Calculated properties

Within r2SCAN ΔSCF on r2SCAN+rVV10 geometries, a surface Cu atom (bonded to 9 Cu, and to N of the adsorbate; 0.2 Å above the adsorbate-free surface's top heavy atom; one of 2 alike) beside the adsorbed product of the step SiMe3(NMe2) → SiMe3* + NMe2* on clean Cu(111) surface (coverage 1.14 per nm²) (remark: its lab check passed, but had no case like this; the product may have lower forms) is found to have a Cu 2p3/2 binding energy (referenced to the Fermi level, calibrated to one measured line) of 932.46 eV, a Cu 2p3/2 CLS relative to the substrate component of -0.34 eV, a Cu 2p3/2 CLS in the initial-state approximation, relative to the substrate peak of -0.21 eV and a core-hole screening contribution to the Cu 2p3/2 BE shift relative to the substrate signal of -0.13 eV.